Calculated properties

PBEsol ΔSCF on r²SCAN+rVV10 geometries run on Si(100)-(2×1):F with F–Si–Si–F dimers, surface Si atom (bonded to F and 2 Si, and to O of the adsorbate; 1.4 Å below the adsorbate-free surface's top heavy atom; Si-F 1.61 Å, Si-Si 2.36 Å, Si-adsorbate O 1.61 Å) beside reacted H2O2 (split into 2 × OH (on Si)), adsorbate coverage of 0.85 per nm² (remark: other products may be lower) finished: Si 2p3/2 binding energy (referenced to the vacuum level of the adsorbate-free surface, calibrated to one measured line) = 107.22 eV, Si 2p3/2 relative binding energy (substrate line set to zero) = 1.58 eV